Computed values

DD-PBE0 on r2SCAN geometries run on single Ni impurity in hydrogenated a-SiC with 42% H, charge state +1, EF at midgap, averaged over the lowest-energy site of each cell (remark: not checked against measurements; the glass is a bond-switching model; the glass settled further in some cells) finished: solution energy (atomic Ni reference) = -1.36 eV